Computed values

Within PBEsol, RbKNaSb (space group F-43m) is found to have a single-crystal elastic constant C44 of 8.94 GPa, a Poisson's ratio ν$_H$ in the Hill approximation of 0.287, a longitudinal wave velocity of the polycrystalline aggregate of 2.872 km s⁻¹, an isotropic aggregate V$_S$ of 1.571 km s⁻¹ and a Debye characteristic temperature from elastic data of 161.5 K.
Within PET-MAD-S 1.6 (machine-learned potential), CoPbO₆At (space group P312) is found to have a single-crystal elastic constant C44 of 44.35 GPa, a Poisson's ratio ν$_H$ in the Hill approximation of 0.290, a longitudinal wave velocity of the polycrystalline aggregate of 4.309 km s⁻¹, an isotropic aggregate V$_S$ of 2.343 km s⁻¹ and a Debye characteristic temperature from elastic data of 324.7 K.
CaCu3 (space group R-3m) was studied in PET-MAD-S 1.6 (machine-learned potential), where its single-crystal elastic constant C44 equals 18.13 GPa, its Poisson's ratio ν$_H$ in the Hill approximation equals 0.290, its longitudinal wave velocity of the polycrystalline aggregate equals 4.471 km s⁻¹, its isotropic aggregate V$_S$ equals 2.430 km s⁻¹ and its Debye characteristic temperature from elastic data equals 308.4 K.
Within PET-OMAD-S+D3(BJ) (machine-learned potential), tetragonal BaGaAlSe$_4$ (space group P4/nbm) is found to have a single-crystal elastic constant C44 of 16.33 GPa, a highest Gamma-point phonon wavenumber of the calculated cell of 386.2 cm^-1, a Poisson's ratio ν$_H$ in the Hill approximation of 0.275, a longitudinal wave velocity of the polycrystalline aggregate of 3.371 km s⁻¹, an isotropic aggregate V$_S$ of 1.877 km s⁻¹ and a Debye characteristic temperature from elastic data of 208.6 K.
Within PET-OMat-S (machine-learned potential), tetragonal Cr$_8$Sn (space group I4/mmm) is found to have a single-crystal elastic constant C44 of 99.99 GPa, a highest Gamma-point phonon wavenumber of the calculated cell of 360.0 cm^-1, a Poisson's ratio ν$_H$ in the Hill approximation of 0.209, a longitudinal wave velocity of the polycrystalline aggregate of 5.753 km s⁻¹, an isotropic aggregate V$_S$ of 3.490 km s⁻¹ and a Debye characteristic temperature from elastic data of 492.9 K.
rhombohedral Y$_2$SiSe (space group R$\bar{3}$m) was studied in PET-OMat-S (machine-learned potential), where its single-crystal elastic constant C44 equals 56.44 GPa, its Poisson's ratio ν$_H$ in the Hill approximation equals 0.244, its longitudinal wave velocity of the polycrystalline aggregate equals 4.963 km s⁻¹, its isotropic aggregate V$_S$ equals 2.889 km s⁻¹ and its Debye characteristic temperature from elastic data equals 327.3 K.
trigonal Fe$_5$Co$_7$ (space group P3m1) was studied in SevenNet-l3i5 (machine-learned potential), where its single-crystal elastic constant C44 equals 92.78 GPa and its Poisson's ratio ν$_H$ in the Hill approximation equals 0.297.
In the lab, ZnGeAs2 (I-42d) shows a transverse speed of sound of 2.73 km/s and a Debye temperature of 263 K (from elastic constants). Within PBEsol, chalcopyrite zinc germanium arsenide (space group I$\bar{4}$2d) is found to have a single-crystal elastic constant C44 of 52.10 GPa, a Poisson's ratio ν$_H$ in the Hill approximation of 0.256, a longitudinal wave velocity of the polycrystalline aggregate of 4.780 km s⁻¹, an isotropic aggregate V$_S$ of 2.739 km s⁻¹ and a Debye characteristic temperature from elastic data of 321.2 K.
RbK₂TeH (space group P4/mmm) was studied in PET-OMat-S (machine-learned potential), where its single-crystal elastic constant C44 equals 5.50 GPa and its Poisson's ratio ν$_H$ in the Hill approximation equals 0.255.
Within PBEsol, tetragonal In$_2$GaPSb$_2$ (space group I$\bar{4}$m2) is found to have a single-crystal elastic constant C44 of 33.68 GPa, a Poisson's ratio ν$_H$ in the Hill approximation of 0.284, an empirical Vickers hardness estimate of 3.956 GPa, a longitudinal wave velocity of the polycrystalline aggregate of 4.011 km s⁻¹, an isotropic aggregate V$_S$ of 2.201 km s⁻¹ and a Debye characteristic temperature from elastic data of 236.8 K.
tetragonal Ti$_3$TaRu$_4$ (space group P4/mmm) was studied in PET-MAD-S 1.6 (machine-learned potential), where its single-crystal elastic constant C44 equals 79.17 GPa, its Poisson's ratio ν$_H$ in the Hill approximation equals 0.258, its longitudinal wave velocity of the polycrystalline aggregate equals 5.274 km s⁻¹, its isotropic aggregate V$_S$ equals 3.011 km s⁻¹ and its Debye characteristic temperature from elastic data equals 404.7 K.
Co8Cu (space group I4/mmm) was studied in MEAM (force field), where its single-crystal elastic constant C44 equals 98.05 GPa, its Poisson's ratio ν$_H$ in the Hill approximation equals 0.307, its longitudinal wave velocity of the polycrystalline aggregate equals 5.846 km s⁻¹, its isotropic aggregate V$_S$ equals 3.083 km s⁻¹ and its Debye characteristic temperature from elastic data equals 458.7 K.
Within MEAM (force field), tetragonal Ni$_8$Cu (space group I4/mmm) is found to have a single-crystal elastic constant C44 of 125.4 GPa, a Poisson's ratio ν$_H$ in the Hill approximation of 0.292, a longitudinal wave velocity of the polycrystalline aggregate of 5.800 km s⁻¹, an isotropic aggregate V$_S$ of 3.141 km s⁻¹ and a Debye characteristic temperature from elastic data of 469.0 K.
Within PET-OMat-S (machine-learned potential), Fe3CoPt4 (space group P4/mmm) is found to have a single-crystal elastic constant C44 of 107.4 GPa, a Poisson's ratio ν$_H$ in the Hill approximation of 0.289, a longitudinal wave velocity of the polycrystalline aggregate of 4.439 km s⁻¹, an isotropic aggregate V$_S$ of 2.417 km s⁻¹ and a Debye characteristic temperature from elastic data of 334.3 K.
Within MACE-MPA-0+D3(BJ) (machine-learned potential), MgCd4Te5 (space group R3m) is found to have a single-crystal elastic constant C44 of 9.18 GPa, a Poisson's ratio ν$_H$ in the Hill approximation of 0.372, a longitudinal wave velocity of the polycrystalline aggregate of 3.147 km s⁻¹, an isotropic aggregate V$_S$ of 1.421 km s⁻¹ and a Debye characteristic temperature from elastic data of 146.3 K.
tetragonal V$_4$FeGe$_3$ (space group I4/mcm) was studied in MACE-MPA-0 (machine-learned potential), where its single-crystal elastic constant C44 equals 65.93 GPa, its Poisson's ratio ν$_H$ in the Hill approximation equals 0.302, its longitudinal wave velocity of the polycrystalline aggregate equals 6.299 km s⁻¹, its isotropic aggregate V$_S$ equals 3.352 km s⁻¹ and its Debye characteristic temperature from elastic data equals 469.9 K.
tetragonal MgHfZrAg (space group P4mm) was studied in MACE-MPA-0 (machine-learned potential), where its single-crystal elastic constant C44 equals 57.57 GPa, its Poisson's ratio ν$_H$ in the Hill approximation equals 0.273, its longitudinal wave velocity of the polycrystalline aggregate equals 4.007 km s⁻¹, its isotropic aggregate V$_S$ equals 2.239 km s⁻¹ and its Debye characteristic temperature from elastic data equals 268.3 K.
Within PET-OMat-S (machine-learned potential), tetragonal RuRhCo (space group I4mm) is found to have a single-crystal elastic constant C44 of 188.3 GPa, a Poisson's ratio ν$_H$ in the Hill approximation of 0.227, a longitudinal wave velocity of the polycrystalline aggregate of 6.008 km s⁻¹, an isotropic aggregate V$_S$ of 3.570 km s⁻¹ and a Debye characteristic temperature from elastic data of 502.2 K.
Within CHGNet 0.3.0 (machine-learned potential), orthorhombic Y$_3$AsSb$_2$ (space group Fmmm) is found to have a single-crystal elastic constant C44 of 4.92 GPa, a Poisson's ratio ν$_H$ in the Hill approximation of 0.413, a longitudinal wave velocity of the polycrystalline aggregate of 3.395 km s⁻¹, an isotropic aggregate V$_S$ of 1.309 km s⁻¹ and a Debye characteristic temperature from elastic data of 145.0 K.
Within SevenNet-0 (machine-learned potential), tetragonal Ni$_5$Ga$_2$Si (space group I4/mmm) is found to have a single-crystal elastic constant C44 of 68.41 GPa, a Poisson's ratio ν$_H$ in the Hill approximation of 0.402, a longitudinal wave velocity of the polycrystalline aggregate of 5.529 km s⁻¹, an isotropic aggregate V$_S$ of 2.235 km s⁻¹ and a Debye characteristic temperature from elastic data of 332.9 K.
Within MEAM (force field), rhombohedral Mn$_2$Fe$_4$Ni (space group R$\bar{3}$m) is found to have a single-crystal elastic constant C44 of 37.61 GPa, a Poisson's ratio ν$_H$ in the Hill approximation of 0.370, a longitudinal wave velocity of the polycrystalline aggregate of 5.358 km s⁻¹, an isotropic aggregate V$_S$ of 2.433 km s⁻¹ and a Debye characteristic temperature from elastic data of 358.3 K.
Within PET-OMat-S (machine-learned potential), hexagonal Hf$_2$GaC (space group P6$_3$/mmc) is found to have a single-crystal elastic constant C44 of 91.05 GPa, a Poisson's ratio ν$_H$ in the Hill approximation of 0.232, a longitudinal wave velocity of the polycrystalline aggregate of 4.746 km s⁻¹, an isotropic aggregate V$_S$ of 2.802 km s⁻¹ and a Debye characteristic temperature from elastic data of 363.2 K.
rhombohedral Ca$_3$Cu$_7$Mg$_2$ (space group R$\bar{3}$m) was studied in MACE-MPA-0 (machine-learned potential), where its single-crystal elastic constant C44 equals 17.12 GPa, its highest Gamma-point phonon wavenumber of the calculated cell equals 252.7 cm^-1, its Poisson's ratio ν$_H$ in the Hill approximation equals 0.325, its longitudinal wave velocity of the polycrystalline aggregate equals 4.267 km s⁻¹, its isotropic aggregate V$_S$ equals 2.174 km s⁻¹ and its Debye characteristic temperature from elastic data equals 276.1 K.
Within PET-OMat-S (machine-learned potential), tetragonal ScRu$_2$P$_2$ (space group I4/mmm) is found to have a single-crystal elastic constant C44 of 66.84 GPa, a Poisson's ratio ν$_H$ in the Hill approximation of 0.288, a longitudinal wave velocity of the polycrystalline aggregate of 6.649 km s⁻¹, an isotropic aggregate V$_S$ of 3.628 km s⁻¹ and a Debye characteristic temperature from elastic data of 489.7 K.